Computed values

Q: What does HSE06 give for a Pd atom occupying a Ni lattice site (next to 10 Ni and 2 Rh) in Ni₇Rh (space group Fm3̄m) (1 out of 28) (remark: doubtful: the cells may be in different spin or electronic states, so their differences needn't come from the stated change)?
A: The average DOS within approximately ±0.4 eV of the Fermi level is 0.335 states/eV per atom, the spin polarization near the Fermi level is -31.03 %, the M_tot per cell is 28.33 μB and the largest atomic spin magnetic moment is 1.141 μB.

Q: What does r2SCAN give for the GaIr₄Sc₅(110) surface (space group P4/mmm) (6.8 Å slab)?
A: The work function φ is 4.15 eV.

Task: estimate the PBEsol result for AlCuCe (space group P6̄2m).
Answer: cell volume per atom 19.0 Å³ per atom

Task: estimate the MS1 result for V3Si2 (space group P4/mbm).
Answer: calculated bandgap 0.00 eV

Q: What does MACE-MPA-0 (machine-learned potential) give for a neutral Mn self-interstitial in FeMn₄Ge₃ (space group P3̄1m) (32-atom supercell, elemental reference states)?
A: The energy of formation is 0.61 eV.

Task: estimate the PBEsol result for a slab model of the (001) surface of Ta₂TiGe₆ (~14 Å thick ({0001} of the parent hexagonal lattice)).
Answer: lattice constant a 4.905 Å, unit cell dimension b 8.520 Å, average nearest-neighbor distance 2.616 Å and thickness d from the bottommost to the topmost atom 11.54 Å

Task: estimate the PBEsol result for a slab model of the (110) surface of Ti₂CO (~8 Å thick, outermost Ti replaced by Mn).
Answer: work function φ 4.67 eV

Q: What does HSE12 give for the SnGa₈(101) surface (space group I4/mmm) (8.0 Å slab)?
A: The calculated bandgap is 0.00 eV.

Q: What does PBEsol+SOC give for a neutral Ac vacancy in LaAcCs₂S₄ (space group P2/m) (periodic cell with 32 atoms)?
A: The M_tot per cell is 2.942 μB, the largest atomic spin magnetic moment is 0.257 μB and the maximum absolute m_orb over all atomic sites is 0.011 μB.

Task: estimate the BEEF-vdW result for Sb5Se5S2 (space group C2/m) (remark: doubtful: it includes the strain energy of another functional's geometry).
Answer: formation energy from the elements -0.18 eV/atom

Q: What does r2SCAN give for Nb substituting for Ti in TiPd6In (space group P4/mmm) (1 in 4)?
A: The lattice constant a is 3.953 Å, the c-axis lattice parameter is 7.896 Å, the average distance from the dopant site to its 12 nearest neighbors is 2.757 Å and the ΔV_atom/V_atom is 0.394 %.

Q: What does HSE06 give for NbTi₃ (space group Amm2) (remark: doubtful: it includes the strain energy of another functional's geometry)?
A: The formation energy from the elements is 0.09 eV/atom.

Q: What does HSE06 give for the GaAgAu₂Sc₄(112̄0) surface (space group R3̄m) (7.1 Å slab)?
A: The work function φ is 3.78 eV.

Task: estimate the LDA result for a Re atom occupying a Mo lattice site (next to 2 Mo and 6 V) in Mo₄V₃ (space group R3̄) (1 out of 16) (remark: doubtful: it includes the strain energy of another functional's geometry).
Answer: substitutional energy -0.49 eV

Task: estimate the r2SCAN+rVV10 result for Ge substituting for Si (5-fold site) in La2Pt4SnSi3 (space group C222) (1 in 9).
Answer: substitutional energy 0.31 eV

Task: estimate the r2SCAN+SOC result for the Ir₅Mo₄V(101) surface (space group P4/mmm) (10.8 Å slab).
Answer: calculated bandgap 0.00 eV